{"formula": "HfZrO4", "sg": "Pc", "case": "Al on Hf's site next to F on O's site, polar orthorhombic phase, Hf and Zr in alternate (001) planes, charge 0, on the O site with 2 Hf at 2.04 to 2.13 Å and 1 Zr at 2.17 Å, atom: Al with 5 O at 1.89 to 1.98 Å and 1 F at 1.99 Å, part of the defect", "xc": "PBEsol ΔSCF on r²SCAN geometries", "remark": "such values missed their lab check, which had only other elements", "Al 2p core-level binding energy shift relative to substitutional Al on the Hf site in charge state -1 [eV]": 0.30}
{"formula": "the gas-phase dissociative ionization e⁻ + GeH3(SH) → GeH3⁺ + SH + 2 e⁻", "xc": "r²SCAN-D4//ωB97X-D3(BJ)", "remark": "not checked against measurements", "thermochemical onset at 0 K [eV]": 11.35}